Calculated properties

## fluorine incorporated in place of oxygen in a low-density amorphous InGaZnO4 network (mass density 5.53 g/cm³), O site, original bond lengths 1.83 Å (Ga), 1.98 Å (Zn), 2.16 Å (In), 2.49 Å (Zn)
HISS results
remark: a learned potential made the glass; not checked against measurements; one site in one model; in a larger cell the conduction band may take its electrons
(1+/1-) CTL below the CBM: -0.55 eV